Computed values

## Si0.5Ge0.5(100)-(2×1), with one Cl on each dimer atom versus amorphous SiO2 with 4.1 OH per nm², initial uptake of AsH3 with no inhibitor, precursor at 10 Pa
transition-state theory on rev-vdW-DF2//r²SCAN+rVV10 (no better than guessing on published processes) results
remark: this method missed its lab check on sticking probabilities; first steps on ideal surfaces, not a film's selectivity; one patch of a glass that a learned potential made; the limits are for a further step that takes 1 s or no time; the slab has a lower form; this approach missed its lab check on selectivity
lower limit of log10 of the uptake-rate selectivity for Cl-terminated SiGe over SiO₂ at 400 °C: 6.5
lower limit of log10 of the uptake-rate selectivity for Cl-terminated SiGe over SiO₂ at 500 °C: 5.6
lower limit of log10 of the uptake-rate selectivity for Cl-terminated SiGe over SiO₂ at 600 °C: 4.9
upper bound of the log10 uptake rate on chlorine-terminated SiGe relative to SiO₂ at 400 °C: 9.2
upper bound of the log10 uptake rate on chlorine-terminated SiGe relative to SiO₂ at 500 °C: 8.0
upper bound of the log10 uptake rate on chlorine-terminated SiGe relative to SiO₂ at 600 °C: 7.0